Calculated properties

When the reaction Ir(hfac)(CO)2(g) + 1/2 SiH(CH3)3(g) → Ir(s) + 1/2 Si(CH3)3(OC(CF3)(CHC(CF3)(O)))(g) + 1/2 Hhfac(g) + 2 CO(g) (Hhfac: hexafluoroacetylacetone (enol), hfac: hexafluoroacetylacetonate) is calculated with ωB97M(2) with measured sublimation enthalpies (remark: the same calculation in ωB97M-V missed its lab check), the reaction enthalpy at 298 K is 0.90 eV.

We ran CCSD(T) with measured sublimation enthalpies and rev-vdW-DF2's formation energy of the solid on the reaction W(C6H6)2(g) + 5 SiH2Cl2(g) → WSi2(s) + 3 SiCl2(g) + 6 C2H2(g) + 3 H2(g) + 4 HCl(g) and found that its reaction enthalpy at 298 K is 16.53 eV.

When the reaction WOCl4(g) + CH3OH(g) → W(s) + CO(g) + 1/2 O2(g) + 4 HCl(g) is calculated with ωB97M(2) with measured sublimation enthalpies (remark: the same calculation in ωB97M-V missed its lab check), the reaction enthalpy at 298 K is 4.43 eV.

When the reaction Cu(hfac)(cod)(g) + 3 Al(CH3CH(CH2)CH3)3(g) → CuAl2(s) + Al(CH3CH(CH2)CH3)2(hfac)(g) + cod(g) + 7/2 CH3CH(CH3)CH3(g) + 7/2 CH3C(CH2)CH3(g) (cod: 1,5-cyclooctadiene, hfac: hexafluoroacetylacetonate) is calculated with ωB97M(2) with measured sublimation enthalpies and rev-vdW-DF2's formation energy of the solid (remark: the same calculation in ωB97M-V missed its lab check), the reaction enthalpy at 298 K is -1.85 eV.

We ran CCSD(T) with measured sublimation enthalpies and rev-vdW-DF2's formation energy of the solid on the reaction NiCp(NO)(g) + 1/3 Si3H8(g) → NiSi(s) + 2/3 CpH(g) + 1/6 CH2CHCCH(g) + CO(g) + NH3(g) and found that its reaction enthalpy at 298 K is -3.12 eV.

We ran CCSD(T) with measured sublimation enthalpies and rev-vdW-DF2's formation energy of the solid on Al<sub>3</sub>Sc(s) deposition via Sc(N(CH<sub>3</sub>)<sub>2</sub>)3(g) + 3 Al(CH<sub>3</sub>)<sub>3</sub>(g) → Al<sub>3</sub>Sc(s) + 3 CH<sub>3</sub>NCH<sub>2</sub>(g) + 3 C<sub>2</sub>H<sub>6</sub>(g) + 3 CH<sub>4</sub>(g) and found that its reaction enthalpy at 298 K is -0.94 eV.

We ran ωB97M-V with measured sublimation enthalpies on the reaction MoCp(CO)2(NO)(g) + 4 O2(g) → Mo(s) + 4 CO2(g) + 3 CO(g) + 5/2 H2(g) + 1/2 N2(g) (remark: this method missed its lab check) and found that its reaction enthalpy at 298 K is -17.76 eV.

We ran ωB97M-V with measured sublimation enthalpies and rev-vdW-DF2's formation energy of the solid on the reaction Ti(N(CH3)2)3Cp(g) + 5/2 SiH2Cl2(g) → TiSi2(s) + CpH(g) + 3 CH3NCH2(g) + 1/2 SiCl2(g) + 3/2 H2(g) + 4 HCl(g) (remark: this method missed its lab check) and found that its reaction enthalpy at 298 K is 6.75 eV.